First-principles data

| crystal | space group | system | method | result |
|---|---|---|---|---|
| In2MgPo4 | I-42m, #121 | - | HSE06 | length of lattice vector a 6.448 angstrom; lattice parameter c 12.95 angstrom; crystallographic density D_x 6.723 g/cc; nearest-neighbor distance averaged over all atoms 2.906 angstrom; shortest interatomic distance 2.904 angstrom |
| cubic barium zirconium oxide | Pm-3m, #221 | Sc_Ba center, 1 out of 8 | PBEsol | length of lattice vector a 4.178 angstrom; volume change per atom -0.181 % |
| scandium sesquitelluride | P-1, #2 | As_Te center (4-fold site), 1 out of 18 | PBEsol | length of lattice vector a 4.033 angstrom; lattice parameter b 7.095 angstrom; lattice parameter c 10.16 angstrom; mean dopant–neighbour distance over the 4 closest atoms 2.665 angstrom; volume change per atom -1.271 % |
| As3CsRb | Fmmm, #69 | Sr_Cs center, 1 out of 6 | r2SCAN | length of lattice vector a 9.278 angstrom; lattice parameter b 10.12 angstrom; lattice parameter c 15.61 angstrom; mean dopant–neighbour distance over the 8 closest atoms 3.544 angstrom; volume change per atom -4.318 % |
| Cu2Al2Se3Te | C2 | Br substituting for Se (site 2 of 2), 1 in 12 | r2SCAN | length of lattice vector a 12.68 angstrom; lattice parameter b 5.775 angstrom; lattice parameter c 5.691 angstrom; mean dopant–neighbour distance over the 4 closest atoms 2.706 angstrom; volume change per atom 1.655 % |
| NiPtSn | P21/m, #11 | - | r2SCAN | length of lattice vector a 3.918 angstrom; lattice parameter b 3.924 angstrom; lattice parameter c 6.322 angstrom; crystallographic density D_x 12.73 g/cc; nearest-neighbor distance averaged over all atoms 2.555 angstrom; mean interatomic distance between nickel and its 11 nearest neighbouring atoms 2.904 angstrom |
| AuLaSi | P-6m2, #187 | - | r2SCAN | length of lattice vector a 4.340 angstrom; lattice parameter c 4.303 angstrom |
| ordered W0.5Mo0.5SeTe | Pmm2, #25 | - | r2SCAN+rVV10 | length of lattice vector a 3.423 angstrom; lattice parameter b 13.80 angstrom; lattice parameter c 5.911 angstrom |